First-principles data

Calculations on an H atom (neighbours Ga at 1.63 Å (which has 3 O), In at 1.94 Å (3 O); nearest O at 2.64 and 2.77 Å) at an O vacancy holding two H (charge 0; as two H on metals; the missing O was bonded to 2 In and 1 Ga; nearest metals In at 1.8 Å, Ga at 2.0 Å, In at 2.9 Å, Zn at 3.1 Å and In at 3.3 Å) in a-In–Ga–Zn–O with cation ratio In:Ga:Zn = 3:1:1 with LAK on r2SCAN geometries (remark: such values missed their lab check, which had only other elements; a learned potential made the glass; includes a lasting rearrangement of the glass) yield a ²H quadrupole coupling C_Q (eQV_zz/h) of 0.080 MHz and an asymmetry parameter of the nuclear quadrupole interaction of 0.20.

With LAK on r2SCAN geometries, we obtain for an H atom (of a hydroxyl; nearest O at 0.964 and 2.39 Å; its O has Ga at 1.97 Å (which has 5 O), Ga at 2.10 Å (5 O), Ga at 2.23 Å (5 O)) at interstitial H (charge -1; as a hydroxyl; nearest metals Ga at 2.6 Å, Ga at 2.6 Å, Ga at 2.7 Å, Ga at 2.8 Å and Ga at 3.0 Å) in amorphous In-Ga mixed oxide with a molar In-to-Ga ratio of 1:5 (remark: such values missed their lab check, which had only other elements; a learned potential made the glass; metals trap two of the electrons, and in HSE06 such forms are almost never as stable as charge +1; includes a lasting rearrangement of the glass) a ²H quadrupole coupling C_Q (eQV_zz/h) of 0.302 MHz and an asymmetry parameter of the nuclear quadrupole interaction of 0.03.

Calculations on an H atom (of a hydroxyl; nearest O at 0.974 and 2.26 Å; its O has Ga at 1.93 Å (which has 4 O), In at 2.21 Å (5 O)) at interstitial H (charge +1; as a hydroxyl; nearest metals Ga at 2.4 Å, Ga at 2.6 Å, In at 2.6 Å, Zn at 2.8 Å and In at 3.3 Å) in a-In–Ga–Zn–O with cation ratio In:Ga:Zn = 1:4:1 with HSE06 on r2SCAN geometries (remark: such values missed their lab check, which had only other elements; a learned potential made the glass; includes a lasting rearrangement of the glass) yield a ²H quadrupole coupling C_Q (eQV_zz/h) of 0.274 MHz and an asymmetry parameter of the nuclear quadrupole interaction of 0.07.

Calculations on an H atom (of a hydroxyl; nearest O at 0.982 and 1.81 Å; its O has In at 2.24 Å (which has 5 O), In at 2.29 Å (6 O), In at 2.37 Å (6 O)) at interstitial H (charge -1; as a hydroxyl; nearest metals In at 2.4 Å, In at 2.5 Å, In at 2.5 Å, In at 2.9 Å and Ga at 3.2 Å) in amorphous In-Ga oxide (In:Ga = 2:1) with DFT-r2SCAN (remark: such values missed their lab check, which had only other elements; a learned potential made the glass; it may ionize in a larger cell; metals trap two of the electrons, and in HSE06 such forms are almost never as stable as charge +1; includes a lasting rearrangement of the glass) yield a ²H quadrupole coupling C_Q (eQV_zz/h) of 0.244 MHz and an asymmetry parameter of the nuclear quadrupole interaction of 0.05.

With LAK on r2SCAN geometries, we obtain for an H atom (neighbours Ga at 1.55 Å (which has 3 O); nearest O at 2.54 and 2.67 Å) at interstitial H (charge -1; as H on metal; nearest metals Ga at 1.5 Å, Zn at 2.4 Å, Ga at 2.5 Å, Ga at 2.9 Å and Ga at 3.3 Å) in amorphous Ga-Zn mixed oxide with a molar Ga-to-Zn ratio of 2:1 (remark: such values missed their lab check, which had only other elements; a learned potential made the glass; usually not the lowest form at this charge) a ²H quadrupole coupling C_Q (eQV_zz/h) of 0.082 MHz and an asymmetry parameter of the nuclear quadrupole interaction of 0.04.

With DFT-r2SCAN, we obtain for an H atom (of a hydroxyl; nearest O at 0.973 and 2.28 Å; its O has Ga at 1.89 Å (which has 4 O), Ga at 1.89 Å (4 O)) at interstitial H (charge +1; as a hydroxyl; nearest metals Ga at 2.4 Å, Ga at 2.4 Å, Ga at 2.8 Å, Ga at 3.0 Å and Ga at 3.1 Å) in amorphous Ga-Zn mixed oxide with a molar Ga-to-Zn ratio of 5:1 (remark: such values missed their lab check, which had only other elements; a learned potential made the glass) a ²H quadrupole coupling C_Q (eQV_zz/h) of 0.275 MHz and an asymmetry parameter of the nuclear quadrupole interaction of 0.09.

With LAK on r2SCAN geometries, we obtain for an H atom (neighbours Zn at 1.70 Å (which has 4 O), Zn at 1.83 Å (4 O); nearest O at 2.54 and 2.61 Å) at interstitial H (charge -1; as H on metal; nearest metals Zn at 1.7 Å, Zn at 1.8 Å, In at 3.0 Å, Ga at 3.0 Å and In at 3.2 Å) in amorphous In-Ga-Zn oxide (In:Ga:Zn = 2:1:2) (remark: such values missed their lab check, which had only other elements; a learned potential made the glass; usually not the lowest form at this charge) a ²H quadrupole coupling C_Q (eQV_zz/h) of 0.059 MHz and an asymmetry parameter of the nuclear quadrupole interaction of 0.07.

With HSE06 on r2SCAN geometries, we obtain for an H atom (of a hydroxyl; nearest O at 0.980 and 1.82 Å; its O has Zn at 1.93 Å (which has 4 O), Zn at 1.94 Å (4 O)) at interstitial H (charge -1; as a hydroxyl; nearest metals Zn at 2.5 Å, Zn at 2.6 Å, Zn at 2.7 Å, In at 2.9 Å and Zn at 3.2 Å) in amorphous In-Zn mixed oxide with a molar In-to-Zn ratio of 1:1 (remark: such values missed their lab check, which had only other elements; a learned potential made the glass; it may ionize in a larger cell; metals trap two of the electrons, and in HSE06 such forms are almost never as stable as charge +1) a ²H quadrupole coupling C_Q (eQV_zz/h) of 0.245 MHz and an asymmetry parameter of the nuclear quadrupole interaction of 0.08.

With LAK on r2SCAN geometries, we obtain for an H atom (of a hydroxyl; nearest O at 0.972 and 1.85 Å; its O has Zn at 1.87 Å (which has 4 O), Zn at 1.93 Å (4 O)) at interstitial H (charge +1; as a hydroxyl; nearest metals Zn at 2.4 Å, Zn at 2.5 Å, Ga at 2.6 Å, Zn at 2.7 Å and Ga at 3.4 Å) in amorphous Ga-Zn mixed oxide with a molar Ga-to-Zn ratio of 1:2 (remark: such values missed their lab check, which had only other elements; a learned potential made the glass; includes a lasting rearrangement of the glass) a ²H quadrupole coupling C_Q (eQV_zz/h) of 0.266 MHz and an asymmetry parameter of the nuclear quadrupole interaction of 0.06.

Calculations on an H atom (neighbours In at 1.82 Å (which has 4 O), Ga at 1.85 Å (4 O); nearest O at 2.43 and 2.45 Å) at interstitial H (charge -1; as H on metal; nearest metals In at 1.8 Å, Ga at 1.9 Å, In at 2.5 Å, Zn at 2.6 Å and In at 3.2 Å) in a-In–Ga–Zn–O with cation ratio In:Ga:Zn = 2:3:1 with LAK on r2SCAN geometries (remark: such values missed their lab check, which had only other elements; a learned potential made the glass; usually not the lowest form at this charge) yield a ²H quadrupole coupling C_Q (eQV_zz/h) of 0.058 MHz and an asymmetry parameter of the nuclear quadrupole interaction of 0.46.

Calculations on an H atom (of a hydroxyl; nearest O at 0.987 and 1.83 Å; its O has Zn at 1.99 Å (which has 4 O), Zn at 2.13 Å (4 O), Zn at 2.16 Å (5 O)) at interstitial H (charge +1; as a hydroxyl; nearest metals Zn at 2.3 Å, Zn at 2.5 Å, Zn at 2.5 Å, Zn at 2.6 Å and Ga at 2.8 Å) in amorphous In-Ga-Zn oxide (In:Ga:Zn = 2:1:3) with HSE06 on r2SCAN geometries (remark: such values missed their lab check, which had only other elements; a learned potential made the glass) yield a ²H quadrupole coupling C_Q (eQV_zz/h) of 0.233 MHz and an asymmetry parameter of the nuclear quadrupole interaction of 0.01.

Calculations on an H atom (neighbours Ga at 1.62 Å (which has 4 O), Zn at 1.66 Å (3 O); nearest O at 2.45 and 2.62 Å) at an O vacancy holding one H (charge -1; as H on metal; the missing O was bonded to 1 In, 1 Ga and 2 Zn; nearest metals Ga at 1.8 Å, Zn at 1.8 Å, In at 2.4 Å, Zn at 2.4 Å and Ga at 2.6 Å) in a-In–Ga–Zn–O with cation ratio In:Ga:Zn = 3:2:1 with DFT-r2SCAN (remark: such values missed their lab check, which had only other elements; a learned potential made the glass; it may ionize in a larger cell; metals trap two of the electrons, and in HSE06 such forms are almost never as stable as charge +1) yield a ²H quadrupole coupling C_Q (eQV_zz/h) of 0.091 MHz and an asymmetry parameter of the nuclear quadrupole interaction of 0.24.

With HSE06 on r2SCAN geometries, we obtain for an H atom (of a hydroxyl; nearest O at 0.992 and 1.87 Å; its O has Ga at 2.08 Å (which has 6 O), In at 2.14 Å (5 O), Ga at 2.16 Å (5 O)) at interstitial H (charge +1; as a hydroxyl; nearest metals In at 2.6 Å, Ga at 2.6 Å, Ga at 2.7 Å, In at 2.9 Å and In at 2.9 Å) in amorphous In-Ga mixed oxide with a molar In-to-Ga ratio of 3:1 (remark: such values missed their lab check, which had only other elements; a learned potential made the glass) a ²H quadrupole coupling C_Q (eQV_zz/h) of 0.216 MHz and an asymmetry parameter of the nuclear quadrupole interaction of 0.02.